Simulation summary

Calculations on monoclinic Al6Te2Se3S in Cm, no. 8 with PBE+D3 (remark: doubtful) yield a mean electron effective mass of 0.47 m_e.
Calculations on monoclinic GeSi5N8 in Pm, no. 6 (uniaxial strain ε = +2% along [100]) with GFN1-xTB (tight binding) yield a mean electron effective mass of 0.97 m_e.
Calculations on AlAs with WC yield a mean electron effective mass of 0.31 m_e. Experimentally, AlAs (F-43m) has an electron mass of 0.35 m_e (zincblende, X minimum).
With rev-vdW-DF2, we obtain for PbFCl-type BiOBr (uniaxial strain ε = +0.75% along [100]) a mean electron effective mass of 0.40 m_e.
Calculations on PbTi2SnO6 in P4/mmm with PBE (remark: doubtful) yield a mean electron effective mass of 0.68 m_e.
Calculations on monoclinic GeSiO4 in C2, no. 5 (ε_biax = +0.75% in the (001) plane) with PBEsol yield a mean electron effective mass of 0.65 m_e.
Calculations on trigonal Zn4SSe2Te in P3m1, no. 156 with PBEsol (remark: doubtful: the gap is so narrow that the bands may be inverted) yield a mean electron effective mass of 0.10 m_e.
Calculations on trigonal Ga4TeSe2S in P3m1, no. 156 with PBE+D3(BJ) yield a mean electron effective mass of 0.11 m_e.
Calculations on orthorhombic Al2YN3 in Cmc2_1, no. 36 (uniaxial strain ε = +2% along [010]) with LDA yield a mean electron effective mass of 0.57 m_e.
With PBE, we obtain for alpha-Zn3P2 a mean electron effective mass of 0.15 m_e.
Calculations on orthorhombic Zn2Cd3Mg3O8 in Pmm2, no. 25 (ε_biax = +1.5% in the (001) plane) with PBE yield a mean electron effective mass of 0.18 m_e.
With LDA, we obtain for tetragonal CuNaO in I4/mmm, no. 139 (ε_biax = -1% in the (001) plane) a mean electron effective mass of 0.61 m_e.
Calculations on tetragonal InSc2YN4 in I-4m2, no. 119 (ε_biax = -1% in the (001) plane) with PBE yield a mean electron effective mass of 0.30 m_e.
With PBEsol, we obtain for NaLaZr2O6 in I-42m (remark: doubtful) a mean electron effective mass of 1.39 m_e.
Calculations on orthorhombic SiAsCl in Ima2, no. 46 with r2SCAN+D3(BJ) yield a mean electron effective mass of 0.63 m_e.
Calculations on In2GaAl3N6 in P3m1 with LDA yield a mean electron effective mass of 0.34 m_e.
With LDA, we obtain for tetragonal PbMgO2 in P4mm, no. 99 a mean electron effective mass of 0.55 m_e.
With PBEsol, we obtain for orthorhombic Sn2SiGeO8 in Pmmm, no. 47 (ε_biax = -1% in the (001) plane) a mean electron effective mass of 0.24 m_e.
Calculations on cubic GeSn5N8 in F-43m, no. 216 (uniaxial strain ε = -3% along [001]) with PBEsol yield a mean electron effective mass of 0.12 m_e.
Calculations on orthorhombic In3Sc5N8 in Pmm2, no. 25 (uniaxial strain ε = +1.6% along [010]) with r2SCAN yield a mean electron effective mass of 0.37 m_e.
With MS2, we obtain for trigonal Al3P2As in P3m1, no. 156 a mean electron effective mass of 0.33 m_e.
Calculations on monoclinic SnSi4Ge5 in Cm, no. 8 with GFN1-xTB (tight binding) (remark: doubtful) yield a mean electron effective mass of 0.34 m_e.
With r2SCAN, we obtain for rhombohedral Al2Ga3Sb5 in R3m, no. 160 a mean electron effective mass of 0.06 m_e.
Calculations on orthorhombic GeSi3O8 in Pmmm, no. 47 (at 5 GPa) with GLLB-SC yield a mean electron effective mass of 0.48 m_e.